a pair of neutral Te and I atoms in vacuum (lowest electronic state found, relative to the separate atoms) was studied in scalar-relativistic LDA (remark: not checked against measurements), where its interaction energy at a separation of 1.4 Å equals 65.30 eV, its interaction energy at a separation of 1.5 Å equals 44.37 eV, its interaction energy at a separation of 1.6 Å equals 29.59 eV, its interaction energy at a separation of 1.8 Å equals 11.72 eV, its interaction energy at a separation of 2 Å equals 2.985 eV and its interaction energy at a separation of 2.2 Å equals -1.033 eV.
Within scalar-relativistic ωB97M-V, an isolated pair of neutral C and Y atoms (lowest electronic state found, relative to the separate atoms) (remark: not checked against measurements) is found to have an interaction energy at a separation of 0.4 Å of 969.1 eV, an interaction energy at a separation of 0.45 Å of 702.0 eV, an interaction energy at a separation of 0.5 Å of 521.7 eV, an interaction energy at a separation of 0.6 Å of 305.1 eV, an interaction energy at a separation of 0.7 Å of 183.9 eV and an interaction energy at a separation of 0.8 Å of 109.8 eV.
Within scalar-relativistic PBE0, an isolated pair of neutral Mn and Fe atoms (lowest electronic state found, relative to the separate atoms) (remark: not checked against measurements) is found to have an interaction energy at a separation of 0.5 Å of 1088.0 eV, an interaction energy at a separation of 0.6 Å of 547.8 eV, an interaction energy at a separation of 0.7 Å of 293.9 eV, an interaction energy at a separation of 0.8 Å of 166.6 eV, an interaction energy at a separation of 0.9 Å of 96.16 eV and an interaction energy at a separation of 1 Å of 55.34 eV.
a pair of neutral Ti and Ge atoms in vacuum (lowest electronic state found, relative to the separate atoms) was studied in scalar-relativistic MP2 (remark: not checked against measurements; less sure, as one determinant describes the pair poorly), where its interaction energy at a separation of 1.3 Å equals 26.61 eV and its interaction energy at a separation of 1.4 Å equals 17.22 eV.
Within scalar-relativistic LDA, an isolated pair of neutral I and Tl atoms (lowest electronic state found, relative to the separate atoms) (remark: not checked against measurements) is found to have an interaction energy at a separation of 0.4 Å of 9095.4 eV, an interaction energy at a separation of 0.45 Å of 6385.0 eV, an interaction energy at a separation of 0.5 Å of 4641.2 eV, an interaction energy at a separation of 0.6 Å of 2608.1 eV, an interaction energy at a separation of 0.7 Å of 1516.1 eV and an interaction energy at a separation of 0.8 Å of 921.4 eV.
Within scalar-relativistic MP2, an isolated pair of neutral V and Rb atoms (lowest electronic state found, relative to the separate atoms) (remark: not checked against measurements) is found to have an interaction energy at a separation of 0.8 Å of 313.5 eV, an interaction energy at a separation of 0.9 Å of 195.6 eV, an interaction energy at a separation of 1 Å of 125.8 eV, an interaction energy at a separation of 1.1 Å of 82.54 eV, an interaction energy at a separation of 1.2 Å of 54.09 eV and an interaction energy at a separation of 1.3 Å of 35.77 eV.
an isolated pair of neutral As and Tc atoms (lowest electronic state found, relative to the separate atoms) was studied in scalar-relativistic Hartree-Fock (remark: not checked against measurements), where its interaction energy at a separation of 1.3 Å equals 46.84 eV, its interaction energy at a separation of 1.4 Å equals 30.38 eV, its interaction energy at a separation of 1.5 Å equals 19.75 eV, its interaction energy at a separation of 1.6 Å equals 12.70 eV, its interaction energy at a separation of 1.8 Å equals 5.133 eV and its interaction energy at a separation of 2 Å equals 1.778 eV.
Within scalar-relativistic Hartree-Fock, an isolated pair of neutral H and B atoms (lowest electronic state found, relative to the separate atoms) (remark: not checked against measurements) is found to have an interaction energy at a separation of 0.05 Å of 1126.6 eV, an interaction energy at a separation of 0.07 Å of 734.2 eV, an interaction energy at a separation of 0.1 Å of 453.7 eV, an interaction energy at a separation of 0.125 Å of 330.9 eV, an interaction energy at a separation of 0.15 Å of 253.6 eV and an interaction energy at a separation of 0.2 Å of 163.8 eV.
Within scalar-relativistic Hartree-Fock, an isolated pair of neutral B and Cr atoms (lowest electronic state found, relative to the separate atoms) (remark: not checked against measurements) is found to have an interaction energy at a separation of 0.35 Å of 748.0 eV, an interaction energy at a separation of 0.4 Å of 537.1 eV, an interaction energy at a separation of 0.45 Å of 398.2 eV, an interaction energy at a separation of 0.5 Å of 300.3 eV, an interaction energy at a separation of 0.6 Å of 171.5 eV and an interaction energy at a separation of 0.7 Å of 97.33 eV.
a pair of neutral Cu and Nb atoms in vacuum (lowest electronic state found, relative to the separate atoms) was studied in scalar-relativistic MP2 (remark: not checked against measurements; less sure, as one determinant describes the pair poorly), where its interaction energy at a separation of 1 Å equals 115.9 eV, its interaction energy at a separation of 1.1 Å equals 71.95 eV, its interaction energy at a separation of 1.2 Å equals 44.54 eV, its interaction energy at a separation of 1.3 Å equals 27.41 eV and its interaction energy at a separation of 1.4 Å equals 16.78 eV.
Within scalar-relativistic r²SCAN, a pair of neutral Mg and I atoms in vacuum (lowest electronic state found, relative to the separate atoms) (remark: not checked against measurements) is found to have an interaction energy at a separation of 1.8 Å of 4.064 eV, an interaction energy at a separation of 2 Å of 0.197 eV, an interaction energy at a separation of 2.2 Å of -1.634 eV and an interaction energy at a separation of 2.4 Å of -2.366 eV.
a pair of neutral Ga and Ba atoms in vacuum (lowest electronic state found, relative to the separate atoms) was studied in scalar-relativistic Hartree-Fock (remark: not checked against measurements), where its interaction energy at a separation of 0.3 Å equals 10181.3 eV, its interaction energy at a separation of 0.35 Å equals 6893.5 eV, its interaction energy at a separation of 0.4 Å equals 4811.0 eV, its interaction energy at a separation of 0.45 Å equals 3377.8 eV, its interaction energy at a separation of 0.5 Å equals 2441.8 eV and its interaction energy at a separation of 0.6 Å equals 1374.6 eV.
Within scalar-relativistic PBE0, a pair of neutral Cl and Ge atoms in vacuum (lowest electronic state found, relative to the separate atoms) (remark: not checked against measurements) is found to have an interaction energy at a separation of 1.8 Å of -2.337 eV and an interaction energy at a separation of 2 Å of -3.832 eV.
Within scalar-relativistic LDA, a pair of neutral C and K atoms in vacuum (lowest electronic state found, relative to the separate atoms) (remark: not checked against measurements) is found to have an interaction energy at a separation of 0.8 Å of 70.38 eV, an interaction energy at a separation of 0.9 Å of 41.19 eV, an interaction energy at a separation of 1 Å of 24.36 eV, an interaction energy at a separation of 1.1 Å of 14.67 eV, an interaction energy at a separation of 1.2 Å of 9.045 eV and an interaction energy at a separation of 1.3 Å of 5.665 eV.
Within scalar-relativistic ωB97M-V, a pair of neutral Nb and Hg atoms in vacuum (lowest electronic state found, relative to the separate atoms) (remark: not checked against measurements) is found to have an interaction energy at a separation of 1.4 Å of 49.94 eV, an interaction energy at a separation of 1.5 Å of 33.80 eV, an interaction energy at a separation of 1.6 Å of 22.98 eV, an interaction energy at a separation of 1.8 Å of 10.54 eV, an interaction energy at a separation of 2 Å of 4.588 eV and an interaction energy at a separation of 2.2 Å of 1.755 eV.
Within scalar-relativistic MP2, a pair of neutral Ti and Te atoms in vacuum (lowest electronic state found, relative to the separate atoms) (remark: not checked against measurements) is found to have an interaction energy at a separation of 1.2 Å of 76.87 eV, an interaction energy at a separation of 1.5 Å of 22.06 eV, an interaction energy at a separation of 1.6 Å of 13.67 eV, an interaction energy at a separation of 1.8 Å of 3.775 eV, an interaction energy at a separation of 2 Å of -0.758 eV and an interaction energy at a separation of 2.2 Å of -2.516 eV.